{"formula": "hexagonal Hf3 Sc1 Ta2", "sg": "P-62m", "xc": "GGA-PBEsol", "lowest zone-center optical phonon frequency (negative if imaginary) [1/cm]": 57.69}